Calculated properties

When one impact of a neutral 15 eV Ar atom on initially bare W(110), after adding 14.2 F per nm² (incident along the normal, aimed at a point 0.1 Å from the middle of the widest gap between the top atoms, on a line that passes 1.92 Å from F 1.6 Å above the top and 1.74 Å from F 1.2 Å above the top, slab at 0 K, depths below the host's highest atom, negative above it) is calculated with r2SCAN molecular dynamics (remark: one trajectory, not a mean), the projectile nearest-neighbour distance after 1.3 fs is 3.26 angstrom, the projectile nearest-neighbour distance after 8.9 fs is 2.77 angstrom, the projectile nearest-neighbour distance after 16.6 fs is 2.36 angstrom, the projectile nearest-neighbour distance after 24.4 fs is 2.09 angstrom, the projectile nearest-neighbour distance after 35 fs is 2.00 angstrom and the projectile nearest-neighbour distance after 41.5 fs is 1.84 angstrom.
When the gas-phase silylation GeCl4 + Si2Cl6 → GeCl3SiCl3 + SiCl4 is calculated with PBE0-D3(BJ)//ωB97X-D3(BJ) (remark: not checked against measurements), the Δ_rH(298 K) is -40.9 kJ/mol.
We ran CCSD(T)//ωB97X-D3(BJ) on the gas-phase dissociative electron attachment e⁻ + SnMe3(OMe) → SnMe3 + OCH3⁻ (remark: not checked against measurements) and found that its minimum energy thermochemically required for the reaction at 0 K is 2.08 eV.
When an O atom (bonded to 1 In and 2 Ga; 3.60 Å from the defect) at an O vacancy with one H 3.4 Å away (charge -1; as H on metal; the missing O was bonded to 3 In and 1 Zn; the metals nearest to the vacant site are Ga at 1.6 Å, In at 1.7 Å, In at 2.4 Å, Zn at 3.0 Å and In at 3.6 Å) in a-InGaZnO (In:Ga:Zn = 2:1:1) is calculated with DFT (r2SCAN) (remark: not checked against measurements; a learned potential made the glass; metals trap two of the electrons, and in HSE06 such forms are almost never as stable as charge +1; without the cell's charged background, about 0.2 eV higher per unit of positive charge; with the core hole its sign may differ), the O 1s binding energy shift in the initial-state approximation, relative to the O mean in the pristine film is 0.23 eV and the change in the atom's initial-state O 1s binding energy on introducing the defect is 0.04 eV.
We ran HSE06-D3(BJ)//r2SCAN+rVV10 with a CCSD(T) cluster correction on the reaction GeH2* → Ge* + H2(g) (elimination from an adsorbed fragment; the group's H leaves with one of its own H atoms) bridging the two atoms of one dimer (Ge and Ge) on otherwise H-covered Ge(001)-2×1 (2.56 nm² cell) (remark: not checked against measurements; the surface rearranged as it relaxed) and found that its ΔE to the non-interacting products (reaction energy) is 0.57 eV, its reaction energy with products still adsorbed is 0.53 eV and its product desorption energy is 0.04 eV.
We ran DFT (r2SCAN) on an O atom (bonded to 2 Ga and 1 Zn; 3.99 Å from the defect) at an O vacancy (charge +2; the missing O was bonded to 3 Ga and 1 Zn; nearest metals Ga at 1.9 Å, Ga at 2.3 Å, Zn at 2.5 Å, Ga at 2.8 Å and Ga at 3.0 Å) in amorphous gallium zinc oxide with an atomic Ga:Zn ratio of 5:1 (remark: such values missed their lab check; a learned potential made the glass; includes a lasting rearrangement of the glass) and found that its nuclear quadrupole coupling constant C_Q of ¹⁷O is 6.21 MHz and its asymmetry η_Q of the quadrupole coupling tensor is 0.60.
We ran r2SCAN+rVV10 on rescaled r2SCAN geometries on F_{i} diffusion in TiTaN2 (space group I41/amd) (remark: not checked against measurements; the real crystal is probably full of vacancies, unlike this ideal one) and found that its migration barrier for 3D diffusion without ZPE correction is 1.05 eV and its activation energy for three-dimensional migration including r2SCAN zero-point energy is 1.05 eV.
We ran DFT (r2SCAN) on sulfur interfacial diffusion at the coincidence-lattice interface of Cu(111) against Ta-terminated WC-type TaN(0001) (4:3 coincidence cell, rotation angle 30°, TaN strained by -0.6% and -0.6%) (remark: this method missed its lab check; an idealized interface) and found that its segregation energy referenced to the solute's lowest-energy site in bulk Cu (negative values favor segregation) is -1.04 eV.
We ran DFT (r2SCAN) on C replacing O paired with a Li interstitial in monoclinic Ga2O3 (charge +1, on the O site with 3 Ga at 1.84 to 1.94 Å, atom: Li with 3 O at 1.75 to 1.87 Å and 4 Ga at 2.42 to 2.56 Å, part of the defect) and found that its net Bader charge on Li in the ground state is 0.83 e.
When the gas-phase reaction Al(acac)Cl2 → Al(CH3)Cl2 + CH3C(O)CHCO (acac: acetylacetonate) is calculated with transition-state theory on r2SCAN-D4//PBE0-D3(BJ) with Lindemann falloff (remark: the same calculation in ωB97M-V missed its lab check on main-group rates; the saddle lies below the separated products; a bond opens before this saddle, over an unknown barrier), the log₁₀ k_ub (s⁻¹), upper bound at T = 300 °C and p(N2) = 100 Pa is -11.3.
We ran r2SCAN+rVV10//rev-vdW-DF2 on Ni(CH3CH(CH3)NC(CH3)NC(CH3)CH3)(iPr-amd) adsorbed on Al-terminated Ni2Al3(10-11) (iPr-amd: N,N'-diisopropylacetamidinate) (remark: the same calculation in rev-vdW-DF2 missed its lab check; some starts fell apart, so it may be short-lived) and found that its formation energy referenced to solid Ni and gas-phase CH4, NH3 and H2 is 11.96 eV.
We ran PBEsol on r2SCAN geometries on Sb diffusion via vacancies in Ru2Al3 (space group I4/mmm) (begun from Sb on an Ru site and an Ru vacancy, lowest pair configuration with Sb relocated to an Al site) (remark: the same calculation in r2SCAN missed its lab check; an upper bound) and found that its activation energy of diffusion at a fixed vacancy concentration is 2.99 eV.
When La diffusion via vacancies in RuTi (space group Pm-3m) (substitutional on the Ti site, paired with V_Ti) is calculated with optB86b-vdW on r2SCAN geometries (remark: the same calculation in r2SCAN missed its lab check; an upper bound), the activation energy of diffusion at a fixed vacancy concentration is 2.13 eV.
When the ligand transfer F* + CCl4 → Cl* + CFCl3, which hands Cl to a top Hf atom (originally bonded to 5 F and 1 O) on non-crystalline HfO2 with 6.7 F atoms per square nanometre (in-plane supercell area: 1.19 nm2) is calculated with r2SCAN+rVV10 (remark: its electronic state is in doubt; one patch of a glass that a learned potential made; the saddle may be that of another motion; the surface is metastable, as it has a lower form), the ΔZPE of activation from the adsorbed state is 0.00 eV and the ΔZPE of the transition state relative to the separated reactants is 0.02 eV.
We ran DFT (r2SCAN) on an H atom (of a hydroxyl; nearest O at 0.986 and 1.79 Å; its O has In at 2.17 Å (which has 6 O), In at 2.23 Å (6 O)) at interstitial H (charge -1; as a hydroxyl; nearest metals Zn at 2.5 Å, In at 2.6 Å, In at 2.6 Å, Zn at 2.7 Å and In at 2.9 Å) in amorphous indium zinc oxide with an atomic In:Zn ratio of 2:1 (remark: such values missed their lab check, which had only other elements; a learned potential made the glass; it may ionize in a larger cell; metals trap two of the electrons, and in HSE06 such forms are almost never as stable as charge +1; includes a lasting rearrangement of the glass) and found that its C_Q(²H) is 0.228 MHz and its asymmetry η_Q of the quadrupole coupling tensor is 0.05.
We ran rev-vdW-DF2 on Rh in place of one W atom 3.1 Å below the Si-terminated tetragonal WSi2(112) surface and found that its Rh z-coordinate relative to the top atoms of the clean slab (positive towards vacuum) is -3.23 angstrom, its deviation of the rhodium atom from the regular lattice position is 0.09 angstrom, its Rh–Si NN distance is 2.56 angstrom, its Rh Bader charge is -0.75 e and its maximum host-atom displacement is 0.17 angstrom.
We ran DFT (r2SCAN) on S_Si at a Lomer edge dislocation in Si (space group Fd-3m) (Burgers vector 1/2⟨110⟩, line along ⟨110⟩, glide plane (001), core structure: 5/7 ring, one defect per 15.4 Å of line) (remark: the crystal between the cell's cores is strongly sheared) and found that its shortest interatomic distance to S at the core in charge state +1 is 2.25 angstrom, its Löwdin atomic charge of S at the dislocation core (defect charge state +1) is -0.09 e, its Hirshfeld magnetic moment of S at the dislocation core in charge state +1 is 0.04 Bohr magnetons, its lowest-energy site to core center distance (q = +1) is 5.2 angstrom and its excess Voronoi volume of its most stable site in the clean dislocation core, for charge state +1 is 1.9 %.
We ran r2SCAN+rVV10 on initially bare Pd(111), after adsorbing 3.8 F per nm² (0.79 nm² cell) (remark: its electronic state is in doubt; r2SCAN+rVV10's magnetism here may be an artefact) and found that its mean atoms-in-molecules (AIM) charge on added F attached to 3 Pd in an fcc hollow is -0.63 e and its mean length of the bonds from added F in a face-centred cubic (fcc) hollow to its 3 Pd neighbours is 2.221 angstrom.
When the reaction CH3CH(CH3)OH* → CH3CH(CH3)O* + H* on Ru(0001) precovered with 1.3 DMBD per nm² (1.59 nm² cell, dmbd: 2,3-dimethylbutadiene) is calculated with harmonic transition-state theory on r2SCAN+rVV10//rev-vdW-DF2 (remark: the same calculation in rev-vdW-DF2 missed its lab check on clean surfaces' barriers; may be too fast, as any rise to the separated fragments isn't counted), the 200 °C forward rate constant, log10(k/s⁻¹) is 9.1, the 300 °C forward rate constant, log10(k/s⁻¹) is 9.8 and the 400 °C forward rate constant, log10(k/s⁻¹) is 10.3.
We ran r2SCAN-D4//ωB97X-D3(BJ) on the product complex of the gas-phase reaction Ru(dmpd)2 + SiH(NH2)3 → RuH(dmpd) + Si(NH2)3(CH(C(CH2)(CH3))2) (singlet; second reactant: a molecular model of a hydride on nitride; surface modeled: silicon nitride; dmpd: 2,4-dimethylpentadienyl) (remark: not checked against measurements) and found that its relative enthalpy at 298 K (vs. separated reactants) is -3.9 kJ/mol.
We ran DFT (LDA) on charge-compensated Ho-doped tetragonal Hf0.5Zr0.5O2 (P42/nmc) with Ho on 18.8% of cation sites and vacancies on 4.69% of O sites (unstressed, disorder represented by a single Hf13Zr13Ho6O61 quasirandom cell) (remark: not checked against measurements; the tetragonal cell is distorted, and is tetragonal only on average; nearer to cubic than to tetragonal) and found that its shortest cell edge in the pseudocubic setting is 5.072 angstrom, its second-longest pseudocubic lattice parameter is 5.080 angstrom and its largest of the three pseudocubic cell lengths is 5.080 angstrom.
When missing O atom with H added, near the boundary of amorphous Al2O3 on amorphous SiO2 (1.7 angstroms inside the SiO2 (amorphous) from interface 1) is calculated with hybrid DFT (HSE06) (remark: one site in one model; the passivant doesn't stay bonded at the defect; this method missed its lab check), the (+3/+1) charge transition level above the VBM of amorphous Al2O3 is 1.85 eV.
When P replacing Te in sphalerite ZnTe (-1 charge state, T_d symmetry) is calculated with DFT (r2SCAN), the P–Zn separation averaged over 4 neighbours of the defect's phosphorus atom (64-site supercell, single-k-point sampling) is 2.327 angstrom and the total spin magnetic moment is 0 Bohr magnetons.
When Ti diffusion along the symmetrical [1-10] tilt boundary (Σ = 3, (111) boundary plane) in face-centred cubic Ir is calculated with RPBE (remark: the same calculation in r2SCAN missed its lab check), the energy of substitutional Ti relative to the lowest-energy Ti configuration there is 0.00 eV and the energy difference between the substitutional Ti–vacancy pair on Ir sites and the most stable state of Ti there is 1.13 eV.
We ran DFT (LDA) on tetragonal Hf0.25Zr0.75O2:Ti (P42/nmc, Ti at 3.12% of cations) (unstressed, disorder represented by a single Zr24Hf7TiO64 quasirandom cell) (remark: the same calculation in r2SCAN+rVV10 missed its lab check) and found that its energy difference from the polar Pca2_1 phase, E − E(Pca2_1) is 20.3 meV per formula unit.
When the reactant complex of the gas-phase insertion Ti(CH3)2Cp2 + SiCl2 → Ti(SiCl2CH3)(CH3)Cp2 (singlet) is calculated with PW6B95-D3(BJ)//ωB97X-D3(BJ) (remark: not checked against measurements), the relative enthalpy at 298 K (vs. separated reactants) is -43.8 kJ/mol.
We ran hybrid DFT (HSE06) on a Si dangling bond (backed by one Ge, one O and one Si) near the interface of HfO2/SiO2 on Si0.5Ge0.5(001) strained to Si (0.7 Å into the Si0.5Ge0.5 from interface 1, the upper (001) face of Si0.5Ge0.5 against SiO2, total charge 0, reaction: Si-H → bare Si + H in a nearby bond) (remark: one path at one site in one model; this method missed its lab check) and found that its barrier for the forward reaction is 3.16 eV, its backward barrier is 0.85 eV and its E_FS − E_IS is 2.30 eV.
When the reaction Al(dmap)(CH3)* → Al(dmap)* + CH3* on Al/Ni-terminated NiAl(110) precovered with 3.2 Al(CH3) per nm² (0.94 nm² cell, dmap: 1-dimethylamino-2-propoxide) is calculated with r2SCAN+rVV10//rev-vdW-DF2 (remark: the same calculation in rev-vdW-DF2 missed its lab check on clean surfaces' barriers), the reaction barrier measured from the adsorbed reactant is 1.13 eV, the reverse barrier referenced to the products adsorbed separately is 0.61 eV and the transition-state destabilization relative to the clean surface, both energies referenced to the gas (positive = less stable) is 0.06 eV.
We ran PBEsol with a finer k-mesh on r2SCAN+rVV10 geometries on a short-circuited TiN(110)/Hf0.5Zr0.5O2(001)/TiN(110) capacitor with a ferroelectric Pca2_1 film (NaCl-type TiN strained onto a cation-ordered film of 8 cation planes, sharp-interface monodomain model, polarization relative to the cubic CaF₂-type structure) (remark: the same calculation in HSE06 missed its lab check) and found that its Φ_n (P pointing toward the interface) is 0.50 eV.
When the reaction PtF6(g) + 1/2 B2H6(g) → Pt(s) + BF3(g) + 3 HF(g) is calculated with ωB97M(2) with measured sublimation enthalpies (remark: the same calculation in ωB97M-V missed its lab check), the ΔH_r at 298 K is -14.10 eV.
When the etch step (*N)2(*NH)Zr(NH2) + HF(g) + H2O(g) → (*N)2(*NH)ZrF + H2O(g) + NH3(g) (HF replacing NH2, with H2O as the proton's relay; Zr in place of the reacting Si atom; the site also has a dative bond to *NH) on β-Si3N4(0001) with 6.0 NH2 and 6.0 NH per nm² (1.50 nm² cell) is calculated with RPBE//r2SCAN+rVV10 (remark: not checked against measurements), the reaction energy from separated reactants to separated products is -1.52 eV, the E(adsorbed products) − E(separated reactants) is -1.91 eV and the E_des (both gaseous products together) is 0.39 eV.
When missing O atom with F added, near the boundary of amorphous HfO2 on amorphous SiO2 (0.8 angstroms inside the SiO2 (amorphous) from interface 1) is calculated with DFT (r2SCAN) (remark: one site in one model; a nearby site is lower; a lower state of another sort isn't counted; not checked against measurements), the F binding energy with E_F at the valence band edge of a-HfO2 (free-atom reference, positive = bound) is 4.90 eV.